Simulation summary

crystal & symmetry & case & functional & result \\
\hline
PdNiSn4 & P4/mmm & - & PBEsol & lowest zone-center optical phonon frequency (negative if imaginary) 70.91 cm-1; phonon-limited basal-plane resistivity at 300 K 11.44 uOhm cm; c-axis resistivity due to electron-phonon scattering at 300 K 11.80 uOhm cm; total EPC strength λ 0.358; electron MFP at 300 K 10.86 nm \\
MgPd$_5$As & P4/mmm, No. 123 & - & MACE-MPA-0 (machine-learned potential) & lowest zone-center optical phonon frequency (negative if imaginary) 82.57 cm-1 \\
NiZrF$_6$ & Fm$\bar{3}$m, No. 225 & +0.75% isotropic strain within the (001) plane & r²SCAN & lowest zone-center optical phonon frequency (negative if imaginary) 12.78 cm-1 \\
Ba$_3$Cd$_3$SbAs$_2$H$_3$ & R3, No. 146 & - & r²SCAN & lowest zone-center optical phonon frequency (negative if imaginary) 57.40 cm-1; average electronic part of the relative permittivity 9.607; orientationally averaged refractive index in the long-wavelength limit 3.100 \\